First-principles data

triclinic lithium rhodium oxide Li<sub>4</sub>RhO<sub>4</sub> (space group P-1) / r2SCAN meta-GGA / electron density of states mass 2.7 m_e / effective density of conduction states at 300 K 1.1e+20 per cm³ / distance to the next conduction band of its spin 2.26 eV / distance to the conduction bottom of the other spin 1.97 eV / hole mass 4.5 m_e / hole density of states mass 5.3 m_e